Computed values

## film of CoSi2(110) on Cu(100), lattice match 3
r²SCAN+rVV10 results
work of separation per unit area: 3.33 J/m2
d_min (film–substrate): 2.28 Å
contact potential difference Φ(CoSi2) − Φ(Cu): 0.524 eV